{"compound": "sandwich of non-crystalline HfO2 between TiN(001) slabs (oxygen content raised by 5.2 atoms per nm²)", "system": "Ti atom (bonded to 5 N at 2.04 to 2.13 Å and 1 O at 2.20 Å; bonded to the added O; 2.2 Å into the electrode from the electrode's outer plane) at interstitial O (2.3 Å into the electrode from the electrode's outer plane) in a stack", "method": "r²SCAN ΔSCF", "remark": "atoms' shifts narrowly missed their lab check; one small model of the interface; the stack has a lower, rebuilt form; includes a wider rearrangement of the stack", "core-level Ti 2p3/2 binding energy (from the Fermi level, calibrated to one measured line) [eV]": 455.41, "core-level Ti 2p binding-energy shift (relative to the mean line inside the electrode without the defect) [eV]": 0.35}